Simulation summary

When neutral tin on the yttrium site in Sn3 Y4 [I-43d] (Y-rich environment, 28 atoms per supercell) is calculated with r2SCAN+SOC (remark: doubtful: it includes the strain energy of another functional's geometry), the E_form is 4.36 eV. When a (0001) film of Sc3 Zr1 (film thickness ~8 Å) is calculated with DFT-HSE06, the E_vac − E_F is 3.93 eV. We ran AM05 on WRu2Al [Fm-3m] and found that its DOS within ~0.4 eV of E_F is 1.033 states/eV per atom. When the (11-20) facet of Ga1 N2 Y1 [P3m1] (3.5 Å thick film) is calculated with DFT-PBEsol, the surface energy is 0.93 J m-2.